gaseous PCl2(OMe) was studied in PBE0-D3(BJ), where its central-atom-to-ligand P-Cl distance equals 2.078 Å, its central-atom-to-ligand P-O distance equals 1.591 Å, its intrinsic atomic orbital (IAO) charge of the central P atom equals 0.93 e and its atoms-in-molecules (AIM) charge of the central P atom equals 1.88 e. Within ωB97X-D3(BJ), gaseous PClBr2⁻ (doublet, anion of: dibromochlorophosphine) is found to have a R_P–Cl of 2.061 Å, a distance from central P to ligand Br of 2.514 Å, an angle subtended at P by two Br atoms of 165 ° and a Br–P–Cl angle of 93 °. gaseous PCl2(OEt)⁻ (doublet, anion of: dichloro(ethoxy)phosphine) was studied in ωB97X-D3(BJ), where its distance from central P to ligand Cl equals 2.398 Å, its R_P–O equals 1.624 Å, its angle subtended at P by two Cl atoms equals 157 °, its θ_min(Cl–P–O) equals 91 ° and its maximum Cl-P-O angle equals 92 °. gaseous PCl2(OEt) (name: dichloro(ethoxy)phosphine) was studied in ωB97X-D3(BJ), where its distance from central P to ligand Cl equals 2.071 Å, its R_P–O equals 1.589 Å, its angle subtended at P by two Cl atoms equals 98 ° and its Cl–P–O angle equals 102 °.